crystal & symmetry & method & result \\
\hline
BaGaAl$_{3}$ & I4mm, #107 & DFT (r2SCAN) & average Bader volume per Ba atom 26.3 Å³; average Bader volume per Ga atom 29.4 Å³; average Bader volume per Al atom 19.7 Å³ \\
ZnCoIrO$_{6}$ & P-31c, #163 & r2SCAN+U & average Bader volume per Zn atom 8.8 Å³; average Bader volume per Co atom 6.9 Å³; average Bader volume per Ir atom 10.2 Å³; average Bader volume per O atom 10.9 Å³ \\